According to transition-state theory on rev-vdW-DF2//r2SCAN+rVV10 (no better than guessing on published processes), the initial uptake of bis(ethylbenzene)molybdenum with no inhibitor on bare Mo(110) versus β-Si3N4(0001) with 6.0 OH and 6.0 NH per nm² (precursor at 10 Pa) (remark: this method missed its lab check on sticking probabilities; first steps on ideal surfaces, not a film's selectivity; the limits are for a further step that takes 1 s or no time; the slab has a lower form; this approach missed its lab check on selectivity; uptake on Mo(110) may be too high; uptake on hydroxylated Si3N4 may be too low) has a lower limit of log10 of the uptake rate on Mo(110) over that on hydroxylated Si3N4 (150 °C) of 14.3, a lower limit of log10 of the uptake rate on Mo(110) over that on hydroxylated Si3N4 (250 °C) of 12.6, a lower limit of log10 of the uptake rate on Mo(110) over that on hydroxylated Si3N4 (350 °C) of 11.5, a upper limit of log10 of the uptake rate on Mo(110) over that on hydroxylated Si3N4 (150 °C) of 18.4, a upper limit of log10 of the uptake rate on Mo(110) over that on hydroxylated Si3N4 (250 °C) of 18.5 and a upper limit of log10 of the uptake rate on Mo(110) over that on hydroxylated Si3N4 (350 °C) of 18.0.